DFT results

formula, symmetry, system, method, remark, substitution energy E_sub [eV]
ordered LaNiGe0.5Si0.5, No. 99, "Ga incorporated on the Si sublattice, 1 in 4", r²SCAN+rVV10, -, 0.43
Cu3Na2KP2, No. 166, "Sr incorporated on the Na sublattice, 1 in 8", PET-MAD-S 1.6 (machine-learned potential), -, -0.93
GeBi4Te7, P-3m1, "Ni substituting for Bi (site 2 of 2), 1 in 12", r²SCAN+rVV10, -, 1.41
PdTiGe, No. 189, "Pb incorporated on the Pd sublattice, 1 in 9", DFT-r2SCAN, -, 3.55
RhCaSb2, No. 160, "Cd incorporated on the Sb sublattice (site 2 of 2), 1 in 16", DFT-r2SCAN, doubtful: it includes the strain energy of another functional's geometry, 1.02
Ga2S3, I41md, "Zn substituting for Ga, 1 in 16", PET-OMat-S (machine-learned potential), -, 0.74
Li2CuRhO4, P2/m, "Al substituting for Cu, 1 in 4", DFT-HSE06, doubtful: it includes the strain energy of another functional's geometry, -7.06
ScYN2, No. 164, "S incorporated on the N sublattice (next to 6 Y), 1 in 24", DFT-r2SCAN, -, 0.70
YSi2, No. 191, "Mg incorporated on the Si sublattice, 1 in 16", DFT-PBEsol, -, 0.30
IrSr3N3, No. 176, "C incorporated on the N sublattice, 1 in 12", TM, doubtful: it includes the strain energy of another functional's geometry, 1.49
Zn8Ag2Ir, No. 71, "Pt incorporated on the Ag sublattice, 1 in 8", DFT-PBEsol, -, -1.40
Ba2Au3Zn4Sn, C222, "Ag substituting for Zn (site 2 of 3), 1 in 12", PET-MAD-S 1.6 (machine-learned potential), -, 0.44
ordered Sn0.25Ge0.5Si0.25Se2, No. 3, "Al incorporated on the Ge sublattice (site 2 of 2), 1 in 8", MACE-MPA-0 (machine-learned potential), -, -1.06
GaCuMg6, No. 38, "Li incorporated on the Mg sublattice (site 2 of 4), 1 in 24", DFT (LDA), doubtful: it includes the strain energy of another functional's geometry, -0.28
beta-B3Si, -, "O incorporated on the B sublattice (site 2 of 4), 1 in 48", DFT-HSE06, -, 1.85
Ta4N5, No. 87, "Sb incorporated on the Ta sublattice, 1 in 16", DFT-r2SCAN, doubtful, 6.71
In6ZrMg, No. 123, "Ag incorporated on the Mg sublattice, 1 in 4", MACE-MPA-0 (machine-learned potential), -, 0.45
Ga2Y2Se, No. 166, "S incorporated on the Se sublattice, 1 in 7", DFT-PBEsol, -, -0.36
AlCo2Si2, No. 164, "In incorporated on the Co sublattice, 1 in 12", r²SCAN-L, doubtful: it includes the strain energy of another functional's geometry, 3.99
Ga3Al5N7As, Cm, "Mg substituting for Ga (site 1 of 3), 1 in 6", DFT-HSE06, doubtful: the cell isn't fully relaxed, -0.66
YSc4AlN6, Cm, "C substituting for N (next to 1 Al, 3 Sc and 2 Y), 1 in 12", DFT-PBEsol, -, 4.19
Rh3WMg2, No. 123, "Zn incorporated on the Mg sublattice, 1 in 8", DFT-HSE06, -, 0.00
zinc-blende MgSe, No. 216, "Hf incorporated on the Mg sublattice, 1 in 27", DFT (LDA), doubtful: it includes the strain energy of another functional's geometry, 3.24
nevskite (BiSe), P-3m1, "Ta substituting for Bi (site 1 of 3), 1 in 18", SCAN+rVV10, doubtful: it includes the strain energy of another functional's geometry, 0.39